DFT results

| Compound | Method | Remark | Result |
|---|---|---|---|
| Fd-3m ZnAl2S4(110) on Fd-3m Y2Ti2O7(110) | r²SCAN+rVV10 | - | W_sep 0.789 J/m2; d_min (film–substrate) 1.73 Å; interfacial dipole 1.21 eV |
| film of tetragonal TaMoN(001) on rock-salt MgO(100) | r²SCAN+rVV10 | this method failed a lab check: work of separation | W_sep 2.53 J/m2 |
| film of tetragonal BaWO4(001) on tetragonal PbTiO3(100) | r²SCAN+rVV10 | - | W_sep 1.16 J/m2; d_min (film–substrate) 2.15 Å; interfacial dipole -0.306 eV |
| film of rock-salt LiF(100) on orthorhombic SiS2(010) | r²SCAN+rVV10 | - | W_sep 0.196 J/m2; d_min (film–substrate) 3.09 Å; interfacial dipole 0.168 eV |
| film of cubic CdF2(110) on double perovskite Ca3WO6(010), fit 2 | r²SCAN+rVV10 | - | W_sep 1.69 J/m2; d_min (film–substrate) 2.15 Å; interfacial dipole -1.07 eV |
| F-43m ZnS(110) on P-3m1 CaMg2As2(0001) | r²SCAN+rVV10 | - | W_sep 0.783 J/m2; d_min (film–substrate) 2.41 Å; interfacial dipole 1.46 eV |
| film of tetragonal CaMoO4(001) on monoclinic BiVO4(010) | r²SCAN+rVV10 | - | W_sep 1.32 J/m2; d_min (film–substrate) 2.46 Å; interfacial dipole -0.591 eV |
| Al-terminated V2AlC(0001) covered by Al3Sc(111) | r²SCAN+rVV10 | - | W_sep 2.47 J/m2; work of adhesion (limited to the metal's work of cohesion) 2.47 J/m2; contact angle 49.8 deg; interlayer distance at the interface 2.41 Å |
| film of hexagonal C(0001) on antiperovskite K3OI(100) | r²SCAN+rVV10 | this method failed a lab check: work of separation | W_sep 0.401 J/m2 |
| film of hexagonal NbSe2(0001) on tetragonal Nb4O5(201) | r²SCAN+rVV10 | - | W_sep 1.52 J/m2; d_min (film–substrate) 2.59 Å; work function of NbSe2 minus that of Nb4O5 2.07 eV |
| film of cubic CaS(100) on cubic Ge(100), fit 2 | r²SCAN+rVV10 | - | W_sep 0.596 J/m2; d_min (film–substrate) 2.46 Å; interfacial dipole -1.33 eV |
| film of cubic ZnS(110) on defect chalcopyrite ZnAl2Se4(001), fit 4 | r²SCAN+rVV10 | - | W_sep 0.216 J/m2; d_min (film–substrate) 2.21 Å; interfacial dipole -0.900 eV |
| Fm-3m LaS(100) on R32 Ni3S2(10-11) | r²SCAN+rVV10 | - | W_sep 1.97 J/m2; d_min (film–substrate) 2.91 Å; work function of LaS minus that of Ni3S2 -2.57 eV |
| film of tetragonal Ti5Se4(100) on tetragonal SnO2(110) | r²SCAN+rVV10 | this method failed a lab check: work of separation | W_sep 1.04 J/m2 |
| film of cubic Ca(110) on cubic SiGe(110) | r²SCAN+rVV10 | this method failed a lab check: work of separation | W_sep 2.72 J/m2 |
| P-3m1 BaMg2As2(0001) on I4/mmm Bi2O2Se(101) | r²SCAN+rVV10 | - | W_sep 0.935 J/m2; d_min (film–substrate) 2.00 Å; interfacial dipole 0.289 eV |